| formula | system | method | remark | energy of formation from CH<sub>4</sub>(g), H<sub>2</sub>O(g) and H<sub>2</sub>(g) [eV] |
|---|---|---|---|---|
| adsorbed CH<sub>2</sub>CH<sub>2</sub>OH on Ir(111) (cyclopentadienyl precoverage 1.9 nm⁻²) | A = 1.61 nm² | RPBE//rev-vdW-DF2 | the same calculation in rev-vdW-DF2 missed its lab check on clean surfaces; the layer has a lower arrangement that the search missed | 2.81 |